Computed values

Calculations on the reaction N2* → 2 N* on Si-terminated C49-TiSi2(021) (axes a < c < b) with RPBE//rev-vdW-DF2 (remark: the reactant is unbound in this method, so this means little) yield a forward activation barrier from the adsorbed reactant of 0.13 eV.
With rev-vdW-DF2, we obtain for the ligand dissociation step Ru(cyclo[CH$_2$CHCHCHCHCH])(ad) → cyclo[CH$_2$CHCHCHCHCH](ad) + Ru(ad) on the Al-terminated (100) facet of RuAl (remark: this method missed its lab check; DFT didn't follow the whole path) a forward activation barrier from the adsorbed reactant of 2.27 eV.
Calculations on the reaction CH2CHCHCHCHCHCC* → CHCHCHCC* + CH2CHCH* on Cu(111) with r2SCAN+rVV10//rev-vdW-DF2 (remark: the same calculation in rev-vdW-DF2 missed its lab check) yield a forward activation barrier from the adsorbed reactant of 1.51 eV.
Calculations on CH$_3$CO(a) → CH$_2$CO(a) + H(a) on the Ni(111) facet with RPBE//rev-vdW-DF2 yield a forward activation barrier from the adsorbed reactant of 0.96 eV.
Calculations on the reaction Ni(cyclo[CCHCHCHCH])(NO)* → Ni(NO)* + cyclo[CCHCHCHCH]* on Ni-terminated δ-Ni2Si(100) (axes b < a < c) with RPBE//rev-vdW-DF2 yield a forward activation barrier from the adsorbed reactant of 0.57 eV.
Calculations on the reaction CCHCO* → CHC* + CO* on Mo(110) with r2SCAN+rVV10//rev-vdW-DF2 (remark: the same calculation in rev-vdW-DF2 missed its lab check) yield a forward activation barrier from the adsorbed reactant of 0.75 eV.
Calculations on the reaction cyclo[CCH(O)CH2CH2CCHCH2CH2]* → cyclo[CCH(O)CH2CH2CCHCH2CH]* + H* on Rh(211) with r2SCAN+rVV10//rev-vdW-DF2 (remark: the same calculation in rev-vdW-DF2 missed its lab check; the slab's lower magnetic state isn't used) yield a forward activation barrier from the adsorbed reactant of 0.25 eV.
Calculations on the reaction Ru(EtCp)(dmpd)* → Ru(CH3C(CH2)CHC(CH2)CH2)(EtCp)* + H* on Ru(10-15) (dmpd: 2,4-dimethylpentadienyl) with rev-vdW-DF2 (remark: this method missed its lab check; the barrier may be far too high, as the path may not begin at the reactant's lowest pose) yield a forward activation barrier from the adsorbed reactant of 1.04 eV and an E$_a$,app (from the gas-phase reactant) of -3.09 eV.
Calculations on CH$_3$N(CH)CH$_2$CN(CH$_3$)CH$_3$(a) → CH$_3$N(CH)CH$_2$CN(CH$_2$)CH$_3$(a) + H(a) on the Co(0001) facet with rev-vdW-DF2 (remark: this method missed its lab check) yield a forward activation barrier from the adsorbed reactant of 0.85 eV.
Calculations on chlorine loss from adsorbed SiHCl (SiHCl* → SiH* + Cl*) on the Mo/Si-terminated (110) slab of tetragonal MoSi$_2$ with optB88-vdW//rev-vdW-DF2 (remark: the same calculation in rev-vdW-DF2 missed its lab check) yield a forward activation barrier from the adsorbed reactant of 0.06 eV.
With rev-vdW-DF2, we obtain for the decomposition CH$_2$CH* → CH$_2$C* + H* over Al-terminated γ-TiAl(110) (remark: this method missed its lab check) a forward activation barrier from the adsorbed reactant of 0.31 eV.
With optB88-vdW//rev-vdW-DF2, we obtain for the bond-breaking step that turns adsorbed CH$_4$ into adsorbed CH$_3$ plus hydrogen adatom on Al/Ni-terminated NiAl(110) (remark: the same calculation in rev-vdW-DF2 missed its lab check) a forward activation barrier from the adsorbed reactant of 1.46 eV and an E$_a$,app (from the gas-phase reactant) of 1.32 eV.
With r2SCAN+rVV10//rev-vdW-DF2, we obtain for the reaction Sc(Me-amd)Cp2* → Sc(cyclo[CCHCHCHCH])(Me-amd)(Cp)* + H* on Al/Sc-terminated Al3Sc(111) (Me-amd: N,N'-dimethylacetamidinate) (remark: the same calculation in rev-vdW-DF2 missed its lab check; a lower path, on which other bonds change too, may exist) a forward activation barrier from the adsorbed reactant of 1.18 eV and an E$_a$,app (from the gas-phase reactant) of -0.12 eV.
Calculations on the bond-breaking step that turns adsorbed CH$_3$C into adsorbed CH$_2$C plus hydrogen adatom on Al/Co-terminated CoAl(110) with r2SCAN+rVV10//rev-vdW-DF2 (remark: the same calculation in rev-vdW-DF2 missed its lab check; the slab's lower magnetic state isn't used) yield a forward activation barrier from the adsorbed reactant of 0.57 eV.
Calculations on the dissociation step Mo(CO)₄(ad) → Mo(CO)₃(ad) + CO(ad) on β-Mo₂N(001) with mixed Mo/N termination with RPBE//rev-vdW-DF2 (remark: a bond is so stretched that an adsorbate may be little more than its pieces; a ligand is bound by another atom than usual; the saddle has no imaginary mode on a rigid slab) yield a forward activation barrier from the adsorbed reactant of 0.43 eV.
Calculations on Pt(CH$_2$)(CH$_3$)(CO)$_2$ dissociation into Pt(CH$_3$)(CO)$_2$ and CH$_2$ on the Si-terminated (011) surface of PtSi (lattice axes b < a < c) with optB88-vdW//rev-vdW-DF2 (remark: the same calculation in rev-vdW-DF2 missed its lab check) yield a forward activation barrier from the adsorbed reactant of 0.61 eV.